crystal, symmetry, case, method, remark, substitutional energy [eV]
Hf₂Ir₂Co₂InGa, P4̄m2, "substitutional Tl impurity at the In site (TlIn), 1 in 4", r2SCAN+rVV10, doubtful: it includes the strain energy of another functional's geometry, 1.3
2H-MoS2, P63/mmc, "Na substituting for Mo, 1 in 18", r2SCAN+rVV10, -, 5.6
Zn₇S₅Te₂, P1, "substitutional As impurity at the S site (AsS) (site 3 of 5), 1 in 10", DFT (LDA), doubtful: it includes the strain energy of another functional's geometry, 2.3
ScMnAsO, P4/nmm, "Cd substituting for Sc, 1 in 8", DFT-PBEsol, -, 4.9
Ti5TaIr2, P-4m2, "Ru substituting for Ir, 1 in 8", DFT-PBEsol, -, 1.2
ZnTe, P6422, "Ni substituting for Zn, 1 in 12", DFT-r2SCAN, -, 1.3
HfTa₂NbC₄ (hafnium tantalum niobium carbide), Pmm2, "substitutional Sn impurity at the Ta site (SnTa) (site 2 of 2), 1 in 8", DFT-r2SCAN, -, 5.5
intermetallic LaPd₄Ga, Cmmm, "substitutional In impurity at the Ga site (InGa), 1 in 6", DFT-HSE06, -, 0.5
Zn₅SSe₂Te₂, Cm, "substitutional As impurity at the Se site (AsSe) (site 1 of 2), 1 in 6", PET-MAD-S 1.6 (machine-learned potential), -, 1.6
Mo₃VSe₃Te₅, P3m1, "substitutional Al impurity at the Mo site (Al_Mo) (site 2 of 3), 1 in 9", PET-OMat-S (machine-learned potential), doubtful: it includes the strain energy of another functional's geometry, 1.7
GaAl₂PSb₂, P3m1, "substitutional Mg impurity at the Al site (MgAl) (next to 4 Sb), 1 in 18", DFT-r2SCAN, -, 0.5
Mo₇RuN₈ (molybdenum ruthenium nitride), P3m1, "substitutional F impurity at the N site (FN) (site 4 of 4), 1 in 16", DFT-HSE06, doubtful: it includes the strain energy of another functional's geometry, 0.6
intermetallic Sc₄RuCu₂Ga, R3̄m, "substitutional Sn impurity at the Ga site (SnGa), 1 in 4", DFT-r2SCAN, -, 0.1
K₂H₂FeOF₅, C2/c, "substitutional Cs impurity at the K site (CsK), 1 in 8", DFT-r2SCAN, -, 0.1
RhSnS, P-1, "Te substituting for S, 1 in 12", DFT-HSE06, doubtful: it includes the strain energy of another functional's geometry, 0.6
cubic Laves phase TaCo₂, -, "substitutional Sb impurity at the Co site (SbCo), 1 in 16", DFT-r2SCAN, -, 0.7
AlB₄N₃P₂, Imm2, "substitutional Ge impurity at the P site (GeP), 1 in 10", DFT (LDA), doubtful: it includes the strain energy of another functional's geometry, 3.2
NiAs-type MgTe, P63/mmc, "P substituting for Te, 1 in 24", DFT-r2SCAN, -, 1.8
intermetallic Ru₅Sn₇, I4mm, "substitutional In impurity at the Sn site (InSn) (site 3 of 3), 1 in 21", DFT-r2SCAN, -, 0.2
HfTaSnSe₆ (hafnium tantalum tin selenide), P3m1, "substitutional Al impurity at the Sn site (AlSn), 1 in 4", r2SCAN+D3(BJ), -, -1.0
intermetallic MoGa₃, P4₂/mnm, "substitutional Li impurity at the Ga site (LiGa) (3-fold site), 1 in 24", DFT (LDA), doubtful: it includes the strain energy of another functional's geometry, 1.1
LiH₂SeI, Pmma, "substitutional Cl impurity at the Se site (ClSe), 1 in 8", DFT (LDA), doubtful: it includes the strain energy of another functional's geometry, 1.0
SbGaSe₂Te, -, "substitutional Br impurity at the Se site (BrSe) (2-fold site) in a sheet, 1 in 8", DFT-HSE06, doubtful: it includes the strain energy of another functional's geometry, 0.5
Hf3Ta4C7, Cm, "N substituting for C (site 6 of 7), 1 in 21", DFT-PBEsol, -, -1.5